Calculations on Lu on Hf's site next to Ta on Hf's site in monoclinic HfO2 (space group P21/c) (charge +1, spin 1/2, about C1 symmetry, nucleus: O with 3 Hf at 2.06 to 2.16 Å, 2.65 Å from the atom with the most spin) with DD-PBE0 on HSE06 geometries (remark: the sign means little, as η is near 1) yield a quadrupole coupling eQVzz/h of ¹⁷O of -1.12 MHz. With r²SCAN on HSE06 geometries, we obtain for the H–vacancy complex (H_i–V_O) in θ-aluminum(III) oxide (charge 0, spin 1/2, on the O site with 3 Al at a mean 1.79 Å, about Cs symmetry, nucleus: O with 3 Al at 1.76 to 1.87 Å, 3.07 Å from the atom with the most spin) (remark: this charge is never the stable one) a quadrupole coupling eQVzz/h of ¹⁷O of 2.99 MHz and a net spin on the atom (in its Voronoi cell) of 0.025 electrons.